PET-MAD-S 1.6 (machine-learned potential) predicts that Al6As5Sb (P3m1) (-0.5% biaxial strain in the (0001) plane) has a mean atomic volume of 23.8 Å^3/atom.